DFT results

At the DFT-PBEsol level, BAlNP (space group P3m1) (remark: without LO-TO splitting) shows a top zone-centre optical mode of 887 cm^-1. According to PET-OMAD-S (machine-learned potential), PbGeP2 (space group I-42d) (remark: without LO-TO splitting) has a top zone-centre optical mode of 368 cm^-1. At the optB88-vdW level, a sheet of HfSiTe (remark: without LO-TO splitting) shows a top zone-centre optical mode of 324 cm^-1. According to GFN1-xTB (tight binding), a sheet of WSe2 (tungsten selenide) (biaxial in-plane strain ε = +2%) (remark: without LO-TO splitting) has a top zone-centre optical mode of 302 cm^-1. According to PET-OMat-S (machine-learned potential), B2 TiRu (space group Pm-3m) (+1.2% uniaxial strain along [110]) (remark: without LO-TO splitting) has a top zone-centre optical mode of 216 cm^-1. At the SevenNet-0 (machine-learned potential) level, Ba3Ru2O7 (barium ruthenium oxide) (space group I4/mmm) (remark: without LO-TO splitting) shows a top zone-centre optical mode of 506 cm^-1. According to GFN1-xTB (tight binding), ordered InP0.5As0.5 (space group P3m1) ((0001) plane strained biaxially by +3%) (remark: without LO-TO splitting) has a top zone-centre optical mode of 338 cm^-1. According to EAM (force field), Al2AgCu intermetallic (space group P-6m2) (remark: doubtful: it relaxed to a cell whose proportions differ from the given one's by over 8%; without LO-TO splitting) has a top zone-centre optical mode of 276 cm^-1.